DFT results

## famatinite-type AsCu₃Se₄, uniaxially strained by +0.8% along [001]
PBEsol+SOC results
calculated band-gap energy: 0.00 eV
expt.: unstrained AsCu3Se4 (I-42m): band gap 0.88 eV (298 K)

## HgZnCdSe₃ (mercury zinc cadmium selenide) (space group Cc, No. 9), uniaxial [010] strain of +2%, laterally clamped
r2SCAN+D3(BJ)-ATM results
calculated smallest direct gap: 0.560 eV